r2SCAN predicts that rhombohedral Ni$_{2}$S$_{3}$ in No. 167 has a log moment slope with log volume of 5.32 and a hydrostatic bulk modulus of 111 GPa.
r2SCAN+rVV10 gives monoclinic K$_{2}$LiTe$_{2}$ in No. 12 an energy above hull of 63 meV/atom, a cohesive energy of 2.79 eV/atom, a density of 3.30 g/cm³ and a formation energy with spin-orbit coupling of -1.093 eV/atom.
r2SCAN gives monoclinic Sc$_{8}$Co$_{2}$Ru in No. 12 a nearest neighbours (Sc–Co) of 2.43 Å and a nearest neighbours (Sc–Ru) of 2.75 Å.
r2SCAN gives orthorhombic TlCuSn$_{2}$S$_{4}$ in No. 63 an absorption of a small sphere in water (400 to 700 nm) of 9.3 μm²/μm³ and an absorption of a small sphere in water (700 to 1350 nm) of 11 μm²/μm³.
r2SCAN gives ZrPt5Cu2 in I4/mmm a states at Fermi level with spin-orbit coupling of 0.40 per eV per atom and a cohesive energy with spin-orbit coupling of 5.50 eV/atom.
r2SCAN predicts that NiTi2Te4 in C2/m has a states at Fermi level with spin-orbit coupling of 0.48 per eV per atom.
r2SCAN gives Ti5Ir3 in P63/mcm a magnetisation of 0.054 T and a spin polarisation at Fermi level of -4 %.
r2SCAN predicts that orthorhombic CaMgIrSn in No. 36 has a bulk modulus of 69 GPa.
r2SCAN+rVV10 predicts that monoclinic ZrSn$_{2}$F$_{8}$ in No. 12 has a calculated least direct gap of 4.37 eV and a calculated band gap with spin-orbit coupling of 4.10 eV.
r2SCAN gives orthorhombic TbFeC$_{2}$ in No. 38 a mean Bader basin volume (Tb) of 15.2 Å³, a mean Bader basin volume (Fe) of 12.4 Å³ and a mean Bader basin volume (C) of 11.2 Å³.
r2SCAN gives Mg3NpO6 in R-3 a magnetic moment of 0.00 μB per atom.
r2SCAN predicts that orthorhombic CuZnF$_{4}$ in No. 65 has a gap slope with pressure of -0.7 meV/GPa, a calculated gap slope with log volume of 0.08 eV, a calculated least direct gap slope with log volume of 0.07 eV, a log moment slope with log volume of 0.02 and a hydrostatic bulk modulus of 123 GPa.
r2SCAN gives hexagonal ScRh$_{6}$Ge$_{4}$ in No. 187 (remark: metallic, and in good metals electrons carry most of the heat) a bulk over shear modulus of 2.67, a longitudinal sound speed of 5.62 km/s, a transverse sound speed of 2.81 km/s, a mean sound speed of 3.15 km/s, a Debye temperature of 380 K and a minimum lattice thermal conductivity of 1.0 W/(m K).
r2SCAN predicts that orthorhombic Ca$_{2}$AgZn$_{5}$ in No. 63 has a states at the Fermi level of 0.43 per eV per atom.
r2SCAN gives tetragonal Pd$_{3}$Pt$_{5}$ in No. 123 (remark: metallic, and in good metals electrons carry most of the heat) a bulk over shear modulus of 3.71, a longitudinal sound speed of 4.22 km/s, a transverse sound speed of 1.88 km/s, a mean sound speed of 2.12 km/s, a Debye temperature of 255 K and a minimum lattice thermal conductivity of 0.72 W/(m K).
r2SCAN+rVV10 predicts that monoclinic SnGeSe$_{2}$ in No. 11 has a field gradient Vzz (Sn) of -12.8 ×10²¹ V/m², a field gradient's asymmetry (Sn) of 0.16, a field gradient Vzz (Ge) of -6.82 ×10²¹ V/m², a field gradient's asymmetry (Ge) of 0.35, a quadrupole coupling size (Ge) of 32.3 MHz and a highest NQR line (Ge) of 5.33 MHz.
r2SCAN+U gives CuMgNiF6 in P42nm a field gradient Vzz (Cu) of 31.4 ×10²¹ V/m², a field gradient's asymmetry (Cu) of 0.21, a quadrupole coupling size (Cu) of 167 MHz, a highest NQR line (Cu) of 84.2 MHz, a field gradient Vzz (Mg) of -1.02 ×10²¹ V/m² and a field gradient's asymmetry (Mg) of 0.88.
r2SCAN predicts that Ca2PtSn2 in C2/m has a plasma frequency of 3.32 eV, a rms Fermi velocity of 5.60 ×10⁵ m/s, a resistivity times mean free path of 27.0 ×10⁻¹⁶ Ω m², a lowest plasma frequency of 2.03 eV, a highest plasma frequency of 4.47 eV and a resistivity times mean free path along best axis of 15.4 ×10⁻¹⁶ Ω m².
r2SCAN gives monoclinic Ca$_{2}$ZrTaN$_{4}$ in No. 10 a formation energy of -1.61 eV per atom.
r2SCAN gives monoclinic Cu$_{2}$In$_{2}$SiS$_{6}$ in No. 9 a mean Bader charge (Cu) of 0.57 e, a mean Bader charge (In) of 1.32 e, a mean Bader charge (Si) of 2.74 e and a mean Bader charge (S) of -1.09 e.
r2SCAN+rVV10 predicts that Ag4Hg3Sn2Se9 in P1 has an electron mass (at 27° from the normal to the bc plane) of 0.14 m_e, an electron mass (at 14° from b) of 0.15 m_e and an electron mass (at 9° from [11−1]) of 0.20 m_e.
r2SCAN gives rhombohedral La$_{3}$Pt$_{8}$Ge in No. 160 an electrons per atom (filled shells, Ge 4s) of 1.6, a band centre from the Fermi level (filled shells, Ge 4s) of -8.40 eV, an electrons per atom (filled shells, Ge 4p) of 2.6 and a band centre from the Fermi level (filled shells, Ge 4p) of -3.42 eV.
r2SCAN gives tetragonal U$_{2}$Mn$_{3}$Si$_{5}$ in No. 128 a formation energy of -0.44 eV per atom.
r2SCAN gives tetragonal Y$_{2}$Mg in No. 123 a wavelength (dip in reflectance) of 580 nm and a reflectance (dip in reflectance) of 47 %.